r2SCAN gives Sc8Hf (I4/mmm, no. 139) an average Hf Bader charge of -3.62 e.
r2SCAN+SOC gives Fr2MnH5 (I4mm, no. 107) a Mn orbital magnetic moment (spin quantization axis along c) of -0.008 μB and a μ_orb of Mn (spins ∥ [1 −1 0]) of -0.003 μB.
r2SCAN+SOC gives V4Cr3Ir (P4/mmm, no. 123) an Ir orbital magnetic moment (spin quantization axis along c) of 0.046 μB and an Ir orbital moment for magnetization along the a axis of 0.044 μB.
r2SCAN predicts that Rh5IrPt4 (P4/mmm, no. 123) has an iridium electric field gradient (Vzz) of -1.50 ×10²¹ V/m², an Ir quadrupolar asymmetry parameter ηQ of 0.00, an Ir quadrupolar coupling constant CQ (absolute value) of 29.6 MHz and a maximum iridium nuclear quadrupole resonance (NQR) frequency of 14.8 MHz.
r2SCAN predicts that La3IrGe3 (C2/m, no. 12) has an iridium electric field gradient (Vzz) of 15.0 ×10²¹ V/m², an Ir quadrupolar asymmetry parameter ηQ of 0.13, an Ir quadrupolar coupling constant CQ (absolute value) of 297 MHz and a maximum iridium nuclear quadrupole resonance (NQR) frequency of 149 MHz.
r2SCAN+rVV10 gives C (0001) (graphite type) with a CuZn (110) overlayer (remark: this method failed its lab check) a work of separation of 0.41 J/m² and a W_adh (upper limit 2 × metal surface energy) of 0.41 J/m².
HSE06+SOC predicts that InTeSe3 (P21/m, no. 11) has a thermoelectric power of the undoped crystal along its lowest-resistivity direction at 300 K of 0 μV K⁻¹ and a thermoelectric power of the undoped crystal along its lowest-resistivity direction at 900 K of 0 μV K⁻¹.
r2SCAN gives Ir-193 Mossbauer data on Cs2Cu3IrF12 (R-3m, no. 166) a quadrupolar splitting for Ir of -7.09 mm/s, an iridium electric field gradient (Vzz) of -45.9 ×10²¹ V/m² and an Ir quadrupolar asymmetry parameter ηQ of 0.05.
r2SCAN predicts that Ir-193 Mossbauer data on La2Ir2Sn (Immm, no. 71) has a quadrupolar splitting for Ir of 4.23 mm/s, an iridium electric field gradient (Vzz) of 25.3 ×10²¹ V/m² and an Ir quadrupolar asymmetry parameter ηQ of 0.72.
r2SCAN predicts that Ca4MnFe3O10 (P21/c) has a TN of 329 K.
r2SCAN gives CrCo5Pt6 (Immm, no. 71) a chromium electric field gradient (Vzz) of -1.78 ×10²¹ V/m², a Cr quadrupolar asymmetry parameter ηQ of 0.04, a Cr quadrupolar coupling constant CQ (absolute value) of 6.46 MHz and a maximum chromium nuclear quadrupole resonance (NQR) frequency of 3.23 MHz.
r2SCAN gives Ta2O5 (Cm, no. 8) a root-mean-square displacement of Ta along one axis at 0 K of 0.028 Å and a root-mean-square displacement of O along one axis at 0 K of 0.055 Å.
r2SCAN+rVV10 predicts that Ir-193 Mossbauer data on RhIrSb6 (C2/m, no. 12) has a quadrupolar splitting for Ir of -0.54 mm/s, an iridium electric field gradient (Vzz) of -3.49 ×10²¹ V/m² and an Ir quadrupolar asymmetry parameter ηQ of 0.07.
r2SCAN with HSE06 band edges predicts that Ti on Nb's site in CsNbB2O6 (Pmn21) (in the growth that favours it most) has an energy of formation for net charge +2 with the electron chemical potential at the VBM of -0.48 eV, an energy of formation for net charge +1 with the electron chemical potential at the VBM of 0.31 eV, an energy of formation for net charge 0 with the electron chemical potential at the VBM of 1.76 eV and an energy of formation for net charge -1 with the electron chemical potential at the VBM of 3.24 eV.
r2SCAN+rVV10 with HSE06 band edges predicts that monoclinic CuNbO3 (021) covered by orthorhombic SnS (100) (remark: this method missed its lab check) has a barrier height for electrons going from the substrate to the film of -0.04 eV.
HSE06 predicts that a Ta interstitial (Ta_{i}) in Ta2PdS6 (C2/m, no. 12) has a (+3/+2) triple donor level above the valence band of 0.15 eV and a (+3/+2) triple donor level below the conduction band of 0.16 eV.
r2SCAN predicts that Sr2Pt2Al (Fdd2, no. 43) has a platinum electric field gradient (Vzz) of -26.4 ×10²¹ V/m² and a Pt quadrupolar asymmetry parameter ηQ of 0.86.
r2SCAN+rVV10 gives Au-197 Mossbauer data on FeAuSb6 (C2/m, no. 12) a quadrupolar splitting for Au of 0.30 mm/s, a gold electric field gradient (Vzz) of 2.77 ×10²¹ V/m² and an Au quadrupolar asymmetry parameter ηQ of 0.16.
r2SCAN+SOC gives MnZr2TaO8 (C2/m, no. 12) an orbital moment μL of Mn for b-axis magnetisation of -0.011 μB.
r2SCAN gives amorphous 41.1Bi2O3·45TiO2·14La2O3 (remark: a learned potential made the glass) a zero-frequency dielectric constant of 27.445.
r2SCAN with HSE06 band edges gives interstitial B in LiBO2 (I-42d) (remark: further charges may be stable) an unpaired-spin count for q = -2 of 1.
r2SCAN gives Ca4RhAu (C2/c) a gold electric field gradient (Vzz) of 10.4 ×10²¹ V/m², an Au quadrupolar asymmetry parameter ηQ of 0.35, an Au quadrupolar coupling constant CQ (absolute value) of 137 MHz and a maximum gold nuclear quadrupole resonance (NQR) frequency of 70.0 MHz.
r2SCAN gives Ga2SbP (I-42d, no. 122) a polaron-renormalised hole mass of 0.32 m₀.
r2SCAN gives Sc2Pd2Au (P4/mbm, no. 127) a gold electric field gradient (Vzz) of 28.9 ×10²¹ V/m², an Au quadrupolar asymmetry parameter ηQ of 0.00, an Au quadrupolar coupling constant CQ (absolute value) of 382 MHz and a maximum gold nuclear quadrupole resonance (NQR) frequency of 191 MHz.